At the DFT (LDA) level, hexagonal trilithium antimonide (remark: doubtful: it includes the strain energy of another functional's geometry) shows a heat of formation of -0.69 eV atom⁻¹.

At the DFT-PBEsol level, Cu5AuIn2 (I4/mmm, tetragonal) shows a heat of formation of 0.00 eV atom⁻¹.